Simulation summary

With HSE06 hybrid DFT, we obtain for RhNi3Cu3Al (R3m) a volume of 11.8 Å³/atom.
With r2SCAN meta-GGA, we obtain for CaAgTeF (P4/nmm, no. 129) (uniaxial strain ε = -0.5% along [001]) a volume of 20.8 Å³/atom.